First-principles data

According to DFT-PBEsol, CoPt6Fe5 (Cmmm, No. 65) (under an applied pressure of 5 GPa) has a density of states within about 0.4 eV of the Fermi level of 0.835 states/eV per atom, a spin polarisation near the Fermi level of -34.26 % and a largest spin moment on one atom of 2.888 μB. According to HISS+SOC, Sr2YO3 (P-3m1, No. 164) (ordered, space group P-3m1, 33% unlike pairs) has a density of states within about 0.4 eV of the Fermi level of 0.203 states/eV per atom. According to SG4, Ti3Ru2Cu (P4/mmm) has an energy of formation of -0.50 eV/atom. According to DFT-PBEsol, DyNiAl2 (Cmcm, No. 63) has a net moment of 1.24 μB/atom. According to GLLB-SC, Pb3CdSeTe3 (Cm) (+3% biaxial strain in the (001) plane, other dimensions held) has a mean electron mass of 0.24 m_e. According to PBEsol+DMFT, Ti3W (Immm, No. 71) has a largest lasting moment of a d shell in the paramagnet of 0.165 μB, a largest instantaneous moment of a d shell of 1.647 μB and a mass enhancement of the quasiparticles of 1.162. At the DFT-r2SCAN level, AlB4Sb3P2 (Fmm2) shows a density of states within about 0.2 eV of the Fermi level of 0.268 states/eV per atom. According to DFT-PBEsol, Hf2SiGeO8 (I-4m2, No. 119) has a mean electron mass of 0.55 m_e. At the PET-OMat-S (machine-learned potential) level, Ru2B3 (P6_3/mmc, No. 194) (strained +1.12% in shear between [11-20] and [0001]) shows an energy relative to the unstrained cell of 0.746 meV/atom and a shear stress of 2.199 GPa. According to MACE-MPA-0 (machine-learned potential), Li4Cu5 (I4/mmm, No. 139) (remark: without LO-TO splitting) has a top optical phonon of 447 cm-1. At the DFT-PBEsol level, Co2PtSiGe (Amm2, No. 38) (under an applied pressure of 6 GPa) shows a density of states within about 0.4 eV of the Fermi level of 0.789 states/eV per atom and a largest spin moment on one atom of 0.807 μB. According to PET-OMat-S (machine-learned potential), Ti2MnAu9 (P4/mmm, No. 123) has a bulk modulus of 116 GPa. According to DFT-PBEsol, Ti3MoCN (Amm2, No. 38) has a lattice constant a of 3.036 Å, a lattice constant b of 6.972 Å, a lattice constant c of 6.964 Å, a density of 5.984 g/cm³ and a mean distance to the nearest neighbour of 2.057 Å. According to EAM (force field), TiTaNiAl5 (P2, No. 3) (remark: doubtful: it relaxed to a cell whose proportions differ from the given one's by over 8%) has a lowest optical phonon at the zone centre (negative if imaginary) of 59.04 cm⁻¹. At the optB88-vdW level, Ni4BPb (P4/mmm, No. 123) shows a lowest optical phonon at the zone centre (negative if imaginary) of 79.61 cm⁻¹. According to rev-vdW-DF2, SnPtS2Te2 (P2/m) (-1.2% biaxial strain in the (001) plane) has a lattice constant a of 5.679 Å, a lattice constant b of 3.885 Å, a lattice constant c of 6.717 Å, a density of 7.119 g/cm³, a mean distance to the nearest neighbour of 2.556 Å and a shortest distance from Pt to its first shell of neighbours of 2.417 Å. At the vdW-DF level, Sc3NiCu2Al3 (P-62m, No. 189) shows a density of states within about 0.2 eV of the Fermi level of 0.570 states/eV per atom. At the revTPSS level, Ta2PdSi2 (P4/mbm) shows a density of states within about 0.2 eV of the Fermi level of 0.496 states/eV per atom. According to DFT-HSE06, Mo2SnS2Se4 (P3m1, No. 156) has a computed smallest direct gap of 1.302 eV. At the LAK level, MnFe2Sn3 (Cmmm, No. 65) shows a net moment of 1.33 μB/atom. At the PET-MAD-S 1.6 (machine-learned potential) level, Sc4IrCu3 (P4/mmm, No. 123) shows a volume of 17.0 Å³/atom. At the DFT-PBEsol level, Cd6STe5 (P3m1) shows a mean electron mass of 0.06 m_e. According to DFT-PBEsol, Mn6FeInO2 (Fm-3m, No. 225) (-3.6% (001) biaxial strain, out-of-plane dimension fixed) has a density of states within about 0.2 eV of the Fermi level of 0.928 states/eV per atom, a spin polarisation near the Fermi level of -2.18 %, a largest spin moment on one atom of 2.838 μB, an energy relative to the unstrained cell of 28.70 meV/atom and a mean in-plane stress, positive in tension of -11.58 GPa. According to DFT-r2SCAN, Sc6Zn6SnPb2 (C2/m, No. 12) has a density of 6.722 g/cm³, a mean distance to the nearest neighbour of 2.686 Å, a lattice constant a of 7.976 Å, a lattice constant b of 13.64 Å, a lattice constant c of 5.451 Å and a β of the conventional cell of 95.51 °. According to r2SCAN+D3(BJ), lutetium disilicide (I4_1/amd, No. 141) has a density of states within about 0.2 eV of the Fermi level of 0.322 states/eV per atom. At the EAM (force field) level, Ta3W4 (R3m, No. 160) shows a shear modulus (Hill average) of 112.0 GPa, a Young's modulus (Hill average) of 293.1 GPa, an elastic constant C11 of 413.6 GPa, an elastic constant C12 of 182.6 GPa, an elastic constant C13 of 169.9 GPa and an elastic constant C33 of 416.8 GPa. According to PBEsol+SOC, Fe5Pb (P4/mmm) (spins ferromagnetic) has a density of states within about 0.4 eV of the Fermi level of 0.891 states/eV per atom, a largest spin moment on one atom of 2.555 μB and a largest orbital moment on one atom, in size of 0.085 μB. At the TM level, In7AlSb8 (Amm2, No. 38) shows a computed smallest direct gap of 0.169 eV. According to DFT-HSE06, Ba4AgAuO6 (Cmcm, No. 63) (under an applied pressure of 20 GPa) has a computed smallest direct gap of 2.848 eV. At the MACE-MPA-0 (machine-learned potential) level, MoCr2Ge (Ama2, No. 40) (biaxially strained by -2% in the (010) plane) shows an energy relative to the unstrained cell of 12.46 meV/atom and a mean in-plane stress, positive in tension of -7.873 GPa. At the DFT-PBEsol level, BaAs3 (C2/m, No. 12) (uniaxially strained by -1% along [001]) shows a volume of 26.5 Å³/atom. At the HSE06+D3(BJ) level, InAsS (C2/m, No. 12) shows an energy of formation of -0.40 eV/atom.